DFT results

formula & space group & system & functional & remark & result \\
\hline
Si$_{0.5}$Ge$_{0.5}$(100)(2×1) with two F per dimer (one on each atom) & - & etch step (*Ge)2(*GeF)SiF + HF(g) → (*Ge)(*GeF)SiF2 + *GeH (HF breaking the Si-Ge back bond), at the Si that starts bonded to F at 1.59, Ge at 2.38, Ge at 2.38 and Ge at 2.46 Å, whose 2.38 Å bond breaks, 1.22 nm² cell & HSE06-D3(BJ)//r²SCAN+rVV10 with a ωB97M-V cluster correction & r2SCAN+rVV10 missed its lab check on barriers; one random arrangement of the alloy & activation barrier (from the adsorbed state) 1.70 eV; transition-state energy (relative to the separated reactants) 1.18 eV; reverse barrier 1.91 eV \\
CH⁻ loss from C$_2$HF⁻ to form CF in the gas phase & - & parent molecule: fluoroacetylene & ωB97M-V//ωB97X-D3(BJ) & not checked against measurements; the ion is at best metastable & dissociation energy at 0 K 5.95 eV \\
O on an inner site of S in free-standing monolayer TiS3 & - & - & HSE06 & such sites, shapes and spins missed their lab check & net spin moment (charge 0) 0.0 μB; distance from the O atom to its nearest neighbour, Ti (charge 0) 1.87 Å; Bader charge of the O atom (charge 0) -1.17 e \\
HfHNCl(a) → HfHN(a) + Cl(a) on HfN(100)-Hf/N & - & - & rev-vdW-DF2 & the program warned about an electronic state & Hf-Cl distance in the transition state (breaking bond) 4.05 Å; magnitude of the transition state's imaginary frequency (rigid slab) 29 cm-1; net Bader charge on the adsorbate in the transition state -1.28 e; zero-point correction to the forward barrier -0.01 eV \\
gas-phase dissociative electron attachment e⁻ + NMe2Pr → CH2NMe2 + C2H5⁻ & - & parent molecule: N,N-dimethylpropylamine & r²SCAN-D4//ωB97X-D3(BJ) & not checked against measurements & thermochemical threshold energy at 0 K 3.41 eV \\
β-Si3N4(0001) with 6.0 OH and 6.0 NH per nm² & - & reaction O-H* + Hf(NMe2)4 → O-Hf(NMe2)3* + HNMe2 (Hf(NMe2)4 = tetrakis(dimethylamido)hafnium) at a full inhibitor layer of bis(dimethylamino)dimethylsilane (bound by SiMe2(NMe2)2 + H* → SiC4H12N* + C2H7N; 2.0 per nm²), less one molecule per cell,, 1.50 nm² cell & HSE06-D3(BJ)//r²SCAN+rVV10 & not checked against measurements; an unconfirmed saddle; the slab has a lower form & transition-state energy (relative to the separated reactants) -1.18 eV; activation barrier (from the adsorbed state) 0.02 eV; shift of the transition-state energy by the inhibitor (inhibited less uninhibited surface, each at its best site) -0.18 eV \\
freestanding (110)-oriented monoclinic ZrO$_2$ (P21/c) thin film with a thickness of 8 cation layers & - & with 1 × (3 O replaced by 2 N) on each face per 39 Å² cell & r²SCAN on r²SCAN+rVV10 geometries & not checked against measurements & surface energy (mean of both faces, relative to the crystal and free NH3 and H2O at 0 K) 3.52 J/m²; energy relative to the bulk monoclinic (P21/c) phase and free NH3 and H2O at 0 K 1059.7 meV per cation; energy change from the bare film (per 3 O replaced by 2 N, taking up NH3 and giving off H2O, negative if favorable) 4.889 eV; magnitude of the difference between its faces' vacuum levels 0.01 eV \\
a single W adatom on monolayer MoSe2 & - & - & r²SCAN+rVV10 & the adatom is metastable, as it's lower once it enters or rearranges the surface & distance to the nearest Se atom (at its lowest site) 2.51 Å; height above the clean surface's outermost atom (at its lowest site) 1.57 Å; Bader charge (at its lowest site) 0.54 e; magnitude of its Hirshfeld spin moment (at its lowest site) 3.94 μB \\
C solute at an interstitial site of the Σ27 (1 -4 1)/(-11 -4 5) asymmetric boundary in fcc Rh, 35.4° & - & site ranked 2 of 129 from the most stable by a learned potential, 1.09 solute atoms per nm² & PBEsol + Landauer transport & the same calculation in r2SCAN missed its lab check on pure metals' clean boundaries & specific resistance added to the clean boundary's 0.008 fΩ m²; specific resistance 0.464 fΩ m²; mean electron reflection probability (incident from the (1 -4 1) grain) 52.2 %; mean electron reflection probability (incident from the (-11 -4 5) grain) 51.8 %; Landauer conductance per area 1.122 ×10¹⁵ S/m² \\
amorphous indium-gallium oxide (1:1 In:Ga) & - & O atom (neighbours Ga at 1.82 Å (which has 4 O), In at 2.04 Å (4 O), In at 2.16 Å (5 O)), defect-free, quenched sample 2, rearranged to a lower form, 1 eV broadening, energy scale calibrated to ZnO's measured peak & LAK with a full core hole on r²SCAN geometries & such values missed their lab check; a learned potential made the glass & onset of the O K-edge absorption (where the cross-section reaches 0.25 Mb) 532.16 eV; centroid of the O K-edge absorption (over 528 to 548 eV) 538.30 eV; peak energy of the O K-edge absorption (1st of 3 peaks) 534.6 eV; peak energy of the O K-edge absorption (2nd of 3 peaks) 537.5 eV; peak energy of the O K-edge absorption (3rd of 3 peaks) 543.0 eV \\
InGaZnO$_4$ quenched into the amorphous state at 3 K ps⁻¹ & - & O atom (bonded to 1 In and 2 Ga; 2.59 Å from the defect) at an O vacancy holding one H (charge -1; as H on metal; the missing O was bonded to 2 Ga and 2 Zn; nearest metals Zn at 1.3 Å, Zn at 1.6 Å, Ga at 2.3 Å, In at 2.8 Å and Ga at 3.2 Å) & r²SCAN & such values missed their lab check; a learned potential made the glass; it may ionize in a larger cell; metals trap two of the electrons, and in HSE06 such forms are almost never as stable as charge +1 & quadrupole coupling C_Q of ¹⁷O 4.94 MHz; field-gradient asymmetry η 0.48 \\
α-Ga2O3 & R-3c & H on O's site, charge +1, no free-carrier scattering, 1e20 defects/cm³ & r²SCAN + T-matrix and Boltzmann transport & this method missed its lab check on dopants that give free carriers; the defect's scattering is probably a little low & mean phonon-defect scattering rate (1.5 THz) 0.72 ns⁻¹; mean phonon-defect scattering rate (2 THz) 2.6 ns⁻¹; mean phonon-defect scattering rate (3 THz) 23 ns⁻¹; mean phonon-defect scattering rate (4 THz) 48 ns⁻¹; mean phonon-defect scattering rate (6 THz) 43 ns⁻¹; mean phonon-defect scattering rate (8 THz) 55 ns⁻¹ \\
clean Mo(110) & - & H2O adsorbed on a full inhibitor layer of bis(dimethylamino)dimethylsilane (bound by SiMe2(NMe2)2 → SiC6H17N2* + ½ H2; 2.0 per nm²), 1.54 nm² cell & rev-vdW-DF2//r²SCAN+rVV10 & r2SCAN+rVV10 missed its lab check on layers' densities and losses; includes a rearrangement of the surface & molecular adsorption energy (negative if bound) -0.22 eV \\
Ge(110)-Cl surface & - & reaction GeH4(g) + Cl* → GeH3* + HCl(g) (exchange with a surface group; the two bonds swap partners) at a surface Ge atom, 1.36 nm² cell & transition-state theory on ωB97M-V//r²SCAN+rVV10 & not checked against measurements; includes the strain of a crowded layer & log10 of the rate of crossing the barrier in s⁻¹ (from the gas at 1 Torr, per free site, 300 °C) -19.4; log10 of the rate of crossing the barrier in s⁻¹ (from the gas at 1 Torr, per free site, 400 °C) -16.0; log10 of the rate of crossing the barrier in s⁻¹ (from the gas at 1 Torr, per free site, 500 °C) -13.6; log10 of the rate constant of crossing the barrier in s⁻¹ (from the adsorbed state, 300 °C) -12.5; log10 of the rate constant of crossing the barrier in s⁻¹ (from the adsorbed state, 400 °C) -9.1 \\
the aqueous cleavage of the Si-Cl bond of SiH3-Cl by HF & - & 3 further explicit waters, etchant at 1 mol/L, associative path & LC-ωPBE-D3(BJ)/SMD//B3LYP-D4 & this method missed its lab check; rough, as its top isn't a saddle & Gibbs energy barrier at 25 °C (largest rise from the reactants or any minimum reached first) 43.2 kJ/mol; log10 of the Eyring rate per bond in s⁻¹ (25 °C, 1 mol/L of etchant) 5.2 \\
amorphous gallium-zinc oxide (2:1 Ga:Zn) & - & Zn atom (bonded to 5 O; 2.98 Å from the defect) at an O vacancy holding one H (charge +1; as H on metal; the missing O was bonded to 3 Ga; nearest metals Ga at 1.8 Å, Ga at 2.0 Å, Ga at 2.3 Å, Zn at 3.2 Å and Ga at 3.3 Å) & HSE06 on r²SCAN geometries & such values missed their lab check; a learned potential made the glass & quadrupole coupling C_Q of ⁶⁷Zn -17.7 MHz \\